Computed values

At the r2SCAN+SOC level, negative charge carriers (e⁻) in Bi₂Se₂S [R3̄m, #166] (remark: The undoped crystal's own electrons and holes change the coefficient by 10 μV/K or more up to 10¹⁸ per cm³ at 300 K, up to 10¹⁹ at 600 K and up to 10¹⁹ at 900 K, and the second set's often at heavier doping and lower temperature too. Those values hang on the gap, and on giving electrons and holes the same relaxation time. r2SCAN usually makes a gap too narrow. HSE06 gives these bands a gap of 0.13 eV) shows a Seebeck coefficient at 900 K (doping 1e+18 per cm³) of -30 μV/K.
At the r2SCAN meta-GGA level, Y₂Fe₂RhIr₂B₄ [Fmmm, #69] shows a field gradient Vzz (Ir) of 23.4 ×10²¹ V/m², a field gradient's asymmetry (Ir) of 0.05, a quadrupole coupling size (Ir) of 463 MHz and a highest NQR line (Ir) of 231 MHz.
According to r2SCAN+rVV10, I4/mmm Bi2O2Se(101) on Fd-3m Si(111) has a work of separation of 1.60 J/m².
According to r2SCAN meta-GGA, the 155Gd Mössbauer spectrum of GdCo5 [P6/mmm] has a field gradient Vzz (Gd) of 15.8 ×10²¹ V/m² and a field gradient's asymmetry (Gd) of 0.21.
According to r2SCAN meta-GGA, Nb₂MnSi₃ [P6₃/mmc, #194] has a Curie temperature of 179 K, a mean field temperature of 208 K, a Curie Weiss temperature of 208 K, a magnon bandwidth of 136 meV, a spin wave stiffness of 753 meV Å² and an exchange stiffness of 4.2 pJ/m.
At the r2SCAN meta-GGA level, Ba₄PtAu [P4/mmm, #123] shows a field gradient Vzz (Pt) of -1.81 ×10²¹ V/m² and a field gradient's asymmetry (Pt) of 0.00.
According to r2SCAN+rVV10, cubic Cu₃NbSe₄(110) on a tetragonal InGaSb₂(100) [zincblende (110)] substrate has a work of separation of 0.48 J/m².
At the r2SCAN+SOC level, YMnRuC2 [I-4m2] shows an orbital moments (spins along c, Mn) of 0.028 μB, an orbital moments (spins along a, Y) of -0.005 μB and an orbital moments (spins along a, Mn) of 0.029 μB.
At the r2SCAN+SOC level, RbNdTe2 [R-3m] shows a undoped conductivity over relaxation time (a, 600 K) of 3.4e-05 ×10¹⁸ per Ω m s and a undoped conductivity over relaxation time (c, 600 K) of 1e-05 ×10¹⁸ per Ω m s.
According to r2SCAN+SOC, FeAs [P6₃/mmc, #194] has an orbital moments (spins along c, As) of 0.002 μB and an orbital moments (spins along [120], As) of 0.002 μB.
According to r2SCAN shifted to the HSE06 gap+SOC, PoS2 [C2/m] has a direct absorption at 589 nm of 28 per μm.
At the r2SCAN meta-GGA level, LaCu₂F₈ [C2, #5] shows an energy above hull of 55 meV/atom, a states at Fermi level of 0.17 per eV per atom and an unenhanced Sommerfeld coefficient of 4.4 mJ/(mol K²).